First-principles data

[DFT-r2SCAN] bixbyite indium sesquioxide [Ia-3, No. 206], H-Zn pair (H_i–Zn_In), In site with O coordination number 6 and average bond distance 2.19 Å, supercell moment 1 μB for charge +1, 0 μB for charge 0, metastable atomic arrangement for charge +1 (remark: the host also self-traps holes; such energies were too low in their lab check): vertical photoionization energy (hole release from charge +1) = 0.55 eV